Calculated properties

- amorphous InGaZnO4 of low density (5.24 g/cm³), 24 In atoms, defect-free, quenched sample 3: HSE06 on r²SCAN geometries (remark: such values missed their lab check, which had only other elements; a learned potential made the glass) average magnitude of the ¹¹⁵In quadrupole coupling constant C_Q over all In atoms 238 MHz, mean absolute ¹¹⁵In quadrupolar coupling constant C_Q over the 15 sites coordinated by 5 O atoms 257 MHz, mean absolute ¹¹⁵In quadrupolar coupling constant C_Q over the 7 sites coordinated by 6 O atoms 187 MHz
- amorphous indium gallium zinc oxide with an atomic ratio of In:Ga:Zn = 3:1:2, 36 In atoms, defect-free quenched configuration #3: DFT-r2SCAN (remark: such values missed their lab check, which had only other elements; a learned potential made the glass) average magnitude of the ¹¹⁵In quadrupole coupling constant C_Q over all In atoms 197 MHz, mean absolute ¹¹⁵In quadrupolar coupling constant C_Q over the 17 sites coordinated by 5 O atoms 209 MHz, mean absolute ¹¹⁵In quadrupolar coupling constant C_Q over the 18 sites coordinated by 6 O atoms 189 MHz
- amorphous In2O3, 72 In atoms, defect-free, quenched sample 3: HSE06 on r²SCAN geometries (remark: such values missed their lab check, which had only other elements; a learned potential made the glass) average magnitude of the ¹¹⁵In quadrupole coupling constant C_Q over all In atoms 208 MHz, mean absolute ¹¹⁵In quadrupolar coupling constant C_Q over the 3 sites coordinated by 4 O atoms 246 MHz, mean absolute ¹¹⁵In quadrupolar coupling constant C_Q over the 33 sites coordinated by 5 O atoms 207 MHz, mean absolute ¹¹⁵In quadrupolar coupling constant C_Q over the 36 sites coordinated by 6 O atoms 206 MHz
- amorphous In-Ga-Zn oxide (In:Ga:Zn = 2:1:2), 28 In atoms, defect-free, quenched sample 3: DFT-r2SCAN (remark: such values missed their lab check, which had only other elements; a learned potential made the glass) average magnitude of the ¹¹⁵In quadrupole coupling constant C_Q over all In atoms 193 MHz, mean absolute ¹¹⁵In quadrupolar coupling constant C_Q over the 13 sites coordinated by 5 O atoms 209 MHz, mean absolute ¹¹⁵In quadrupolar coupling constant C_Q over the 15 sites coordinated by 6 O atoms 179 MHz
- amorphous ternary oxide containing indium and zinc in a mole ratio of 1 to 3, 18 In atoms, defect-free quenched configuration #4: HSE06 on r²SCAN geometries (remark: such values missed their lab check, which had only other elements; a learned potential made the glass) average magnitude of the ¹¹⁵In quadrupole coupling constant C_Q over all In atoms 189 MHz, mean absolute ¹¹⁵In quadrupolar coupling constant C_Q over the 9 sites coordinated by 5 O atoms 223 MHz, mean absolute ¹¹⁵In quadrupolar coupling constant C_Q over the 9 sites coordinated by 6 O atoms 155 MHz